Calculated properties

Calculations on intermetallic Ti4V3(10-17) (R-3m, rhombohedral) with PBEsol yield a work function of 4.36 eV. Calculations on intermetallic Ta8Os(10-10) (R-3, rhombohedral) with r²SCAN+rVV10 yield a work function of 4.88 eV. Calculations on the (001) facet of MnIrCl6 (manganese iridium chloride) (C2, monoclinic) with r²SCAN yield a work function of 6.63 eV. With r²SCAN, we obtain for intermetallic CaAl4(110) (I4/mmm, tetragonal) a work function of 3.92 eV. Calculations on the (130) surface of Ti3SnO (Cmcm) with r²SCAN yield a work function of 3.93 eV. Calculations on intermetallic MgCoNi(112) (Imma, orthorhombic) with r²SCAN yield a work function of 3.86 eV. Calculations on the (101) surface of Hg8Bi (P-1) with r²SCAN+rVV10 yield a work function of 4.32 eV. Calculations on intermetallic NbWMo(010) (Fmm2, orthorhombic) with r²SCAN yield a work function of 4.61 eV.